Computed values

## Ag on Pd(100) at +2% strain, at 252 K and 0.01 ML/s
VASP (PBE) results
descent barrier: 0.491 eV
log10 of the islands per cm²: 12.85
seed left bare at 1 ML: 18.3 %
atoms swapped into the seed: 0.0 %